Calculated properties

1. amorphous HfF₄ (a-HfF₄), reaction Hf* + 4 F* + 3 CH4(g) → Hf vacancy + HfF(CH3)3(g) + 3 HF(g) at a top Hf atom (originally bonded to 6 F), 1.39 nm^2 surface supercell: ωB97M-V//r2SCAN+rVV10 (remark: r2SCAN+rVV10 missed its lab check on which materials etch; one site of one small amorphous model) overall reaction energy per removed atom 10.08 eV
2. bulk crystalline AlF₃ (R-3c), etch reaction AlF3(s) + H(Me2amd)(g) → AlF2(Me2amd)(g) + HF(g) (Me2amd = N,N'-dimethylacetamidinate): ωB97M-V//r2SCAN+rVV10 (remark: only r2SCAN+rVV10 has a lab check's verdict) overall reaction energy per removed atom 2.86 eV